Simulation summary

According to PBEsol, a neutral silver vacancy (V_{Ag}) (14-fold site) in Ag3Au2Mg4 (P-3m1) (36-atom cell, from the pure elements) has a formation energy of 0.65 eV.
At the rVV10 level, Ga4TeS3 (Cm) shows a lowest optical phonon at the zone centre (negative if imaginary) of 58.22 cm⁻¹.
At the r2SCAN level, GeTe3 (P4/mmm) shows a lattice constant a of 4.388 Å, a lattice constant c of 6.207 Å, a density of 6.328 g/cm³, a mean distance to the nearest neighbour of 3.103 Å and a mean distance from Ge to its 6 nearest neighbours of 3.103 Å.
According to r²SCAN+rVV10, Mo6Ta2Ti (P-31m) (remark: doubtful: it includes the strain energy of another functional's geometry) has a formation energy of -0.11 eV/atom.
At the PBEsol+SOC level, the (001) surface plane of orthorhombic dysprosium aluminate (5.2 Å film) shows a magnetic moment of 0.98 μB/atom.
According to BEEF-vdW, the (010) surface plane of Bi2ZnO4 (C2/m) (5.1 Å film) has an ionization potential of 5.22 eV.
According to LDA, Al4InAs4Sb (R3m) has a hole mass (harmonic mean over directions) of 0.204 m_e.
At the PBEsol+DMFT level, NiAuSb (F-43m) shows a largest lasting moment of a d shell in the paramagnet of 0.084 μB and a largest instantaneous moment of a d shell of 0.961 μB.
According to BLYP, a palladium-on-aluminum substitution (Pd_{Al}) in normal spinel magnesium aluminate (1 in 16) has a net spin moment of the cell of 1 μB and a largest spin moment on one atom of 0.532 μB.
At the SOGGA11 level, a neutral Sr-on-Ba antisite in BaSr2Cu (R3m) (28-atom cell) shows a density of states within about 0.4 eV of the Fermi level of 1.118 states/eV per atom.
According to HSE06, the (110) surface plane of SnCoIrSc (F-43m) (6.7 Å film) has a magnetic moment of 0.28 μB/atom.
At the r²SCAN+D3(BJ)-ATM level, a zirconium-on-niobium substitution (Zr_{Nb}) in Nb2Cs5S4Cl9 (Immm) (1 in 4) shows a net spin moment of the cell of 1 μB and a largest spin moment on one atom of 0.586 μB.